DFT results

Calculations on substitutional O on the Cl site (OCl) (site 4 of 4) in Li₃CuCl₄ (R3m) (1/16 substitution) with GGA-PBEsol yield a total spin magnetic moment of the cell of 1 μB and a maximum spin magnetic moment on a single atom of 0.315 μB. Calculations on neutral Sc on the Se site (ScSe) in ordered ScSe₀.₈S₀.₂ (I4/m) (periodic cell with 30 atoms) with SCAN+rVV10 yield a near-Fermi-level density of states (DOS, window half-width ≈ 0.4 eV) of 0.611 states/eV per atom. Calculations on a (010)-oriented scandium(III) selenide surface (Fddd) (film thickness 5.4 Å) with HISS yield an EA of 3.66 eV. With HSE, we obtain for Se substituting for Te in LaYBiTe (R3m) (1 in 7) an energy of substitution of -0.55 eV. With GGA-PBEsol, we obtain for Sr₂Sc₂Bi₂S (I4/mmm) an elastic stiffness coefficient c33 of 91.80 GPa, an elastic stiffness coefficient c44 of 16.65 GPa, a VRH Poisson's ratio of 0.267, a polycrystalline longitudinal elastic wave velocity v_l of 3.773 km/s, an isotropic aggregate V_S of 2.127 km/s and a Debye temperature derived from elastic moduli of 230.7 K. Calculations on Mo substituting for Si in Zn2SiO4 (I-42d) (1 in 6) with r2SCAN+rVV10 yield a total spin magnetic moment of the cell of 2 μB and a maximum spin magnetic moment on a single atom of 1.121 μB. Calculations on Pb₂CdSSe₂ (Imm2) with DD-r2SCANH yield a calculated largest energy gap near the Fermi level of 1.018 eV and a calculated energy gap between occupied and unoccupied states of 1.018 eV. With HSE, we obtain for Se substituting for Sb (site 2 of 2) in GaAlPSb (Pm) (1 in 8) (remark: doubtful: it includes the strain energy of another functional's geometry) an energy of substitution of 0.10 eV. Calculations on Mg₆LaCu₂ (P4/mmm) with HSE (remark: doubtful: the k-mesh, or the interpolation on it, may be too coarse) yield a near-Fermi-level density of states (DOS, window half-width ≈ 0.4 eV) of 0.465 states/eV per atom. With MACE-MPA-0 (machine-learned potential), we obtain for Ba₄SnP (P4/mmm) a mean atomic volume of 42.6 Å³ per atom. Calculations on substitutional Bi on the Te site (Bi_Te) in VPt₂Se₄Te₂ (C2/m) (1/6 substitution) with HSE06+D3(BJ) yield a near-Fermi-level density of states (DOS, window half-width ≈ 0.4 eV) of 0.201 states/eV per atom, a near-E_F spin polarization of 8.17 %, a total spin magnetic moment of the cell of 5.162 μB and a maximum spin magnetic moment on a single atom of 1.872 μB. Calculations on substitutional Br on the Se site (BrSe) (site 3 of 3) in Sc₆BSe₅ (C2/m) (1/15 substitution) with HSE yield an energy of substitution of 1.47 eV.